We ran DFT-r2SCAN on the antipolar Pbca phase of Hf0.5Zr0.5O2 with Tb substituted on 12.5% of the cation sites and 3.12% of the O sites vacant for charge compensation (stress-free, one quasi-random Hf14Zr14Tb4O62 cell) (remark: not checked against measurements) and found that its shortest pseudocubic lattice parameter is 5.082 Å, its b_pc (a_pc ≤ b_pc ≤ c_pc) is 5.146 Å and its longest edge of the pseudocubic cell is 5.276 Å. We ran DFT-r2SCAN on orthorhombic antipolar HfO2 (space group No. 61, Pbca) containing strontium on 6.25% and molybdenum on 6.25% of its cation sites (stress-free, one quasi-random Hf28Sr2Mo2O64 cell) (remark: not checked against measurements) and found that its shortest pseudocubic lattice parameter is 5.038 Å, its b_pc (a_pc ≤ b_pc ≤ c_pc) is 5.096 Å and its longest edge of the pseudocubic cell is 5.241 Å. When polar orthorhombic (Pca21) HfO2 with Mg on 6.25% of the cation sites and compensating vacancies on 3.12% of the O sites (clamped to the polar phase's (111) plane at +2% biaxial strain, in its own lowest orientation, one quasi-random Hf30Mg2O62 cell) is calculated with DFT-r2SCAN (remark: not checked against measurements), the shortest pseudocubic lattice parameter is 5.079 Å, the b_pc (a_pc ≤ b_pc ≤ c_pc) is 5.123 Å and the longest edge of the pseudocubic cell is 5.223 Å. We ran DFT-r2SCAN on La-substituted m-phase HfO2 (P21/c) with a La cation fraction of 12.5% and a compensating O-vacancy fraction of 3.12% (clamped to the polar phase's (001) plane at +2% biaxial strain, in its own lowest orientation, one quasi-random Hf28La4O62 cell) (remark: not checked against measurements) and found that its shortest pseudocubic lattice parameter is 5.200 Å, its b_pc (a_pc ≤ b_pc ≤ c_pc) is 5.209 Å and its longest edge of the pseudocubic cell is 5.395 Å. We ran r2SCAN+rVV10 on HfO2:Ce (Pca2₁, Ce on 12.5% of cation sites) (clamped to the polar phase's (001) plane at 0% biaxial strain, in its own lowest orientation, one quasi-random Hf28Ce4O64 cell) (remark: not checked against measurements) and found that its shortest pseudocubic lattice parameter is 5.073 Å, its b_pc (a_pc ≤ b_pc ≤ c_pc) is 5.105 Å and its longest edge of the pseudocubic cell is 5.272 Å. When the antipolar Pbca phase of HfO2 with Pr substituted on 6.25% of the cation sites and 1.56% of the O sites vacant for charge compensation (stress-free, one quasi-random Hf30Pr2O63 cell) is calculated with DFT-r2SCAN (remark: not checked against measurements), the shortest pseudocubic lattice parameter is 5.052 Å, the b_pc (a_pc ≤ b_pc ≤ c_pc) is 5.103 Å and the longest edge of the pseudocubic cell is 5.256 Å. We ran DFT-r2SCAN on the nonpolar Pbcn phase of ZrO2 with 3.12% cation-site Sc and 1.56% anion-site Cl substitution (stress-free, one quasi-random Zr31ScO63Cl cell) (remark: not checked against measurements) and found that its shortest pseudocubic lattice parameter is 4.995 Å, its b_pc (a_pc ≤ b_pc ≤ c_pc) is 5.251 Å and its longest edge of the pseudocubic cell is 5.743 Å. When the P21/c monoclinic phase of Hf0.5Zr0.5O2 with Sr dopants on 6.25% of cation sites and Ta co-dopants on 12.5% (stress-free, one quasi-random Hf13Zr13Ta4Sr2O64 cell) is calculated with DFT (LDA) (remark: not checked against measurements), the shortest pseudocubic lattice parameter is 5.084 Å, the b_pc (a_pc ≤ b_pc ≤ c_pc) is 5.172 Å and the longest edge of the pseudocubic cell is 5.227 Å. When t-phase HfO2 (space group P42/nmc) with 6.25 cation% Mg and 6.25 cation% W (stress-free, one quasi-random Hf28Mg2W2O64 cell) is calculated with r2SCAN+rVV10 (remark: not checked against measurements; the tetragonal cell is distorted, and is tetragonal only on average), the shortest pseudocubic lattice parameter is 5.039 Å, the b_pc (a_pc ≤ b_pc ≤ c_pc) is 5.048 Å and the longest edge of the pseudocubic cell is 5.226 Å. We ran DFT-PBEsol on N-doped Pca2₁ Hf0.5Zr0.5O2 with N substituting on 3.12% of the anion sublattice and compensating O vacancies on 1.56% of O sites (clamped to the polar phase's (111) plane at -2% biaxial strain, in its own lowest orientation, one quasi-random Hf16Zr16O61N2 cell) (remark: not checked against measurements) and found that its shortest pseudocubic lattice parameter is 5.013 Å, its b_pc (a_pc ≤ b_pc ≤ c_pc) is 5.038 Å and its longest edge of the pseudocubic cell is 5.200 Å. When orthorhombic antipolar Hf0.5Zr0.5O2 (space group No. 61, Pbca) containing barium on 3.12% and tantalum on 6.25% of its cation sites (stress-free, one quasi-random Zr15Hf14Ta2BaO64 cell) is calculated with DFT-PBEsol (remark: not checked against measurements), the shortest pseudocubic lattice parameter is 5.022 Å, the b_pc (a_pc ≤ b_pc ≤ c_pc) is 5.077 Å and the longest edge of the pseudocubic cell is 5.248 Å. We ran DFT (LDA) on t-phase HfO2 (space group P42/nmc) with 3.12 cation% Mg and 6.25 cation% Nb (stress-free, one quasi-random Hf29Nb2MgO64 cell) (remark: not checked against measurements) and found that its shortest pseudocubic lattice parameter is 4.997 Å, its b_pc (a_pc ≤ b_pc ≤ c_pc) is 4.998 Å and its longest edge of the pseudocubic cell is 5.100 Å. When HfO2:Y (Pca2₁, 6.25% cation-site substitution, 1.56% of O sites vacant for charge balance) (clamped to the polar phase's (111) plane at -2% biaxial strain, in its own lowest orientation, one quasi-random Hf30Y2O63 cell) is calculated with r2SCAN+rVV10 (remark: not checked against measurements), the shortest pseudocubic lattice parameter is 5.011 Å, the b_pc (a_pc ≤ b_pc ≤ c_pc) is 5.042 Å and the longest edge of the pseudocubic cell is 5.195 Å. When antipolar orthorhombic (Pbca) Hf0.5Zr0.5O2 with Al on 6.25% of the cation sites and Cl on 3.12% of the anion sites (stress-free, one quasi-random Hf15Zr15Al2O62Cl2 cell) is calculated with DFT-r2SCAN (remark: not checked against measurements), the shortest pseudocubic lattice parameter is 5.024 Å, the b_pc (a_pc ≤ b_pc ≤ c_pc) is 5.100 Å and the longest edge of the pseudocubic cell is 5.274 Å. When orthorhombic antipolar Hf0.5Zr0.5O2 (space group No. 61, Pbca) containing aluminum on 12.5% and tungsten on 6.25% of its cation sites (stress-free, one quasi-random Hf13Zr13Al4W2O64 cell) is calculated with DFT (LDA) (remark: not checked against measurements), the shortest pseudocubic lattice parameter is 4.918 Å, the b_pc (a_pc ≤ b_pc ≤ c_pc) is 4.971 Å and the longest edge of the pseudocubic cell is 5.141 Å. When the antipolar Pbca phase of ZrO2 with La substituted on 6.25% of the cation sites and 1.56% of the O sites vacant for charge compensation (clamped to the polar phase's (111) plane at +1% biaxial strain, in its own lowest orientation, one quasi-random Zr30La2O63 cell) is calculated with DFT-PBEsol (remark: not checked against measurements), the shortest pseudocubic lattice parameter is 5.076 Å, the b_pc (a_pc ≤ b_pc ≤ c_pc) is 5.129 Å and the longest edge of the pseudocubic cell is 5.294 Å. We ran DFT-PBEsol on monoclinic (P21/c) ZrO2 with Al on 12.5% of the cation sites and compensating vacancies on 3.12% of the O sites (clamped to the polar phase's (001) plane at 0% biaxial strain, in its own lowest orientation, one quasi-random Zr28Al4O62 cell) (remark: not checked against measurements) and found that its shortest pseudocubic lattice parameter is 5.009 Å, its b_pc (a_pc ≤ b_pc ≤ c_pc) is 5.234 Å and its longest edge of the pseudocubic cell is 5.261 Å. We ran DFT-PBEsol on non-polar orthorhombic (Pbcn) Hf0.5Zr0.5O2 with Si on 3.12% of the cation sites and Ce on 3.12% of the cation sites (stress-free, one quasi-random Hf15Zr15SiCeO64 cell) (remark: not checked against measurements) and found that its shortest pseudocubic lattice parameter is 4.949 Å, its b_pc (a_pc ≤ b_pc ≤ c_pc) is 5.177 Å and its longest edge of the pseudocubic cell is 5.649 Å. When the P21/c monoclinic phase of HfO2 with Mg dopants on 6.25% of cation sites and Mo co-dopants on 6.25% (stress-free, one quasi-random Hf28Mg2Mo2O64 cell) is calculated with r2SCAN+rVV10 (remark: not checked against measurements), the shortest pseudocubic lattice parameter is 5.072 Å, the b_pc (a_pc ≤ b_pc ≤ c_pc) is 5.162 Å and the longest edge of the pseudocubic cell is 5.244 Å. When carbon-doped t-Hf0.5Zr0.5O2 (P42/nmc), anion-site dopant fraction 1.56%, compensating oxygen-vacancy fraction 1.56% of O sites (stress-free, one quasi-random Hf16Zr16CO62 cell) is calculated with DFT-PBEsol (remark: not checked against measurements), the shortest pseudocubic lattice parameter is 5.073 Å, the b_pc (a_pc ≤ b_pc ≤ c_pc) is 5.073 Å and the longest edge of the pseudocubic cell is 5.156 Å. When Tb-substituted m-phase ZrO2 (P21/c) with a Tb cation fraction of 12.5% and a compensating O-vacancy fraction of 3.12% (stress-free, one quasi-random Zr28Tb4O62 cell) is calculated with DFT-HSE06 (remark: not checked against measurements), the shortest pseudocubic lattice parameter is 5.197 Å, the b_pc (a_pc ≤ b_pc ≤ c_pc) is 5.229 Å and the longest edge of the pseudocubic cell is 5.350 Å. We ran DFT (LDA) on orthorhombic antipolar HfO2 (space group No. 61, Pbca) containing yttrium on 9.38% and phosphorus on 9.38% of its cation sites (stress-free, one quasi-random Hf26Y3P3O64 cell) (remark: not checked against measurements) and found that its shortest pseudocubic lattice parameter is 5.008 Å, its b_pc (a_pc ≤ b_pc ≤ c_pc) is 5.059 Å and its longest edge of the pseudocubic cell is 5.184 Å. We ran DFT-PBEsol on the antipolar Pbca phase of HfO2 with Be substituted on 3.12% of the cation sites and 1.56% of the O sites vacant for charge compensation (clamped to the polar phase's (001) plane at 0% biaxial strain, in its own lowest orientation, one quasi-random Hf31BeO63 cell) (remark: not checked against measurements) and found that its shortest pseudocubic lattice parameter is 5.000 Å, its b_pc (a_pc ≤ b_pc ≤ c_pc) is 5.033 Å and its longest edge of the pseudocubic cell is 5.229 Å. We ran DFT-r2SCAN on the antipolar Pbca phase of Hf0.5Zr0.5O2 with Er substituted on 6.25% of the cation sites and 1.56% of the O sites vacant for charge compensation (clamped to the polar phase's (001) plane at -2% biaxial strain, in its own lowest orientation, one quasi-random Hf15Zr15Er2O63 cell) (remark: not checked against measurements) and found that its shortest pseudocubic lattice parameter is 4.964 Å, its b_pc (a_pc ≤ b_pc ≤ c_pc) is 5.171 Å and its longest edge of the pseudocubic cell is 5.273 Å.